Calculated properties

Li2HgSnSeTe3 (No. 8), +2.4% strain along the [010] axis, no transverse cell relaxation
functional: HSE
remark: without LO-TO splitting
maximum zone-center phonon frequency (no LO-TO splitting): 326 1/cm

Hf2InN (No. 194)
functional: PET-OMat-S (machine-learned potential)
remark: without LO-TO splitting
maximum zone-center phonon frequency (no LO-TO splitting): 517 1/cm

HfPt5 (No. 65)
functional: GGA-PBEsol
remark: without LO-TO splitting
maximum zone-center phonon frequency (no LO-TO splitting): 176 1/cm

Mg2SeTe (No. 156), pressurized to 1.5 GPa
functional: r²SCAN
V/N: 28.8 Å³ per atom

Nb2Cu (I4/mcm)
functional: GGA-PBEsol
electrical resistivity at 300 K: 61.4 micro-ohm cm

YSc2AlN4 (No. 166), (10-10) biaxial strain, ε = -1.6%
functional: r²SCAN
remark: without LO-TO splitting
maximum zone-center phonon frequency (no LO-TO splitting): 702 1/cm

Rb2SeCl4I2 (No. 87)
functional: B3LYP
theoretical VBM–CBM gap: 2.57 eV

ruthenium sesquisilicide (Ru2Si3) (No. 139)
functional: MACE-MPA-0 (machine-learned potential)
lowest Γ-point phonon frequency excluding acoustic modes (imaginary reported as negative): 108.0 1/cm

YAgCu (No. 107)
functional: r²SCAN+SOC
formation energy from the elements: -0.21 eV per atom

TiMnCoSn (No. 216), (001) biaxial strain, ε = +1.5%
functional: r²SCAN
V/N: 13.9 Å³ per atom

SnWS4 (P1)
functional: optB88-vdW
DOS within ~0.4 eV of EF: 0.397 states/eV per atom

WAl2 (Cmcm)
functional: HSE
V/N: 15.0 Å³ per atom